First-principles data

Calculations on the Vac_O-In_Hf complex in monoclinic hafnium dioxide (P2₁/c) (charge +2, spin 1/2, on the O site with 3 Hf at a mean 2.08 Å, about C1 symmetry, nucleus: Hf with 7 O at 2.03 to 2.23 Å, 2.19 Å from the atom with the most spin) with HSE06 (remark: the isotropic part lacks core polarization) yield a ¹⁷⁷Hf HFC principal value Aii (lowest in magnitude) of -12.8 MHz, a ¹⁷⁷Hf HFC principal value Aii (second largest in magnitude) of -13.5 MHz and a ¹⁷⁷Hf principal hyperfine coupling constant (largest in magnitude) of -14.1 MHz.
With PBEsol, we obtain for As substitution for Si at the (114)[11̄0] symmetric tilt GB in C11b-type MoSi₂ (areal solute density 1/0.81 nm⁻²) (remark: not checked against measurements) a solute segregation energy to the energetically preferred site from a substitutional site in bulk MoSi₂ (negative if bound) of -0.52 eV.